{"compound": "amorphous InGaZnO4 of low density (5.24 g/cm³)", "system": "O atom (bonded to 2 In and 1 Zn; 3.46 Å from the defect) at an O vacancy (charge +2; the missing O was bonded to 2 Ga and 1 Zn; nearest metals Zn at 2.3 Å, Ga at 2.5 Å, Ga at 2.7 Å, In at 3.3 Å and Ga at 3.8 Å)", "method": "DFT-r2SCAN", "remark": "not checked against measurements; a learned potential made the glass; includes a lasting rearrangement of the glass; without the cell's charged background, about 0.2 eV higher per unit of positive charge; with the core hole its sign may differ", "initial-state O 1s core-level shift (CLS) from the mean O binding energy in the defect-free film [eV]": -0.20, "ΔEB(O 1s, initial state) with respect to the same site in the defect-free cell [eV]": 0.42}